K2Ca(SeO3)2 (space group #166) by DFT (r2SCAN) => distance to the next valence band 0.30 eV
NaB3SeO7 (space group #14) by DFT (r2SCAN) => distance to the next valence band 0.00 eV
C4H26B14N4O26 (space group #2) by r2SCAN+rVV10 => distance to the next valence band 0.02 eV
ZrBr4 (space group C2/c) by r2SCAN+rVV10 => distance to the next valence band 0.04 eV
Y3Si3O10F (space group P21/c) by DFT (r2SCAN) => distance to the next valence band 0.00 eV
K3ErCl6 (space group #14) by r2SCAN+rVV10 => distance to the next valence band 0.00 eV
RbNaCd3O4 (space group #8) by DFT (r2SCAN) => distance to the next valence band 0.10 eV
HgCdGeO4 (space group #63) by DFT (r2SCAN) => distance to the next valence band 0.16 eV